compound  space group  functional  remark  formation energy per atom [eV atom⁻¹]
BaSrMgZnN  Pmmm  BEEF-vdW  -  -0.3
Cd4HgS2Te2Se  Cm  r²SCAN  -  -0.6
SrN  C2/m  BEEF-vdW  doubtful: it includes the strain energy of another functional's geometry  -0.6
tetragonal SrPdAuAs$_{2}$  P4/nmm, #129  r²SCAN+rVV10  -  -0.7
ordered In0.25Ga0.25Al0.5P0.5As0.5  #8  PET-OMat-S+D3(BJ) (machine-learned potential)  -  -0.3
tetragonal LaHf$_{2}$Ir$_{2}$  I4/mmm, #139  GGA-PBEsol  -  -0.8
orthorhombic BaSrZnBi$_{2}$  Cmc2$_{1}$, #36  r²SCAN  -  -0.9
hexagonal Sc$_{2}$RuAl$_{3}$  P6$_{3}$/mmc, #194  HSE06  doubtful: it includes the strain energy of another functional's geometry  -0.8